Simulation summary

When TaNb2Cu2Al7 (Cm) is calculated with WC, the density of states within about 0.4 eV of the Fermi level is 0.544 states/eV per atom.
We ran GGA-PBEsol on ScAgIn2 (P4/mmm) (P4/mmm-ordered, unlike-pair fraction 67%) and found that its density of states within about 0.4 eV of the Fermi level is 0.545 states/eV per atom.
When Zr4HfWN6 (C2/m) is calculated with AM05, the density of states within about 0.4 eV of the Fermi level is 0.325 states/eV per atom.
When C20H20AsF6O4S12 (P-1) is calculated with rVV10, the density of states within about 0.4 eV of the Fermi level is 0.072 states/eV per atom.